{"compound": "Mn2O2(SeO4)", "space_group": "C2", "method": "r2SCAN, quasi-harmonic to first order", "mean linear thermal expansion at 300 K by r2SCAN [10⁻⁶/K]": 9.8, "mean linear thermal expansion from 300 to 1000 K by r2SCAN [10⁻⁶/K]": 11.0, "mean Grüneisen parameter at 300 K by r2SCAN": 0.59, "thermal pressure coefficient at 300 K by r2SCAN [MPa/K]": 1.54}
{"compound": "Y2ScB4N", "space_group": "P6_3/mmc", "method": "r2SCAN, quasi-harmonic to first order", "mean linear thermal expansion at 300 K by r2SCAN [10⁻⁶/K]": 6.9, "mean linear thermal expansion from 300 to 1000 K by r2SCAN [10⁻⁶/K]": 8.6, "mean Grüneisen parameter at 300 K by r2SCAN": 1.39, "thermal pressure coefficient at 300 K by r2SCAN [MPa/K]": 3.53}